Computed values

With transition-state theory on optB88-vdW//r2SCAN+rVV10 (no better than guessing on published processes), we obtain for the initial uptake of bis(cyclopentadienyl)ruthenium after the inhibitor bis(dimethylamino)dimethylsilane (100 Pa; a layer with a one-molecule gap in each cell wherever it stays) on uncovered TiN(100) vs. amorphous Si3N4 functionalized with NH2 at 4.3/nm² and NH at 4.3/nm² (precursor gas at 10 Pa) (remark: r2SCAN+rVV10 missed its lab check on sticking probabilities; first steps on ideal surfaces, not a film's selectivity; one patch of a glass that a learned potential made; the slab has a lower form; this approach missed its lab check on selectivity; uptake on TiN(100) is rough) an orders of magnitude in uptake-rate ratio, TiN(100) over Si3N4, at 150 °C of 17.2 and an orders of magnitude in uptake-rate ratio, TiN(100) over Si3N4, at 250 °C of 14.1.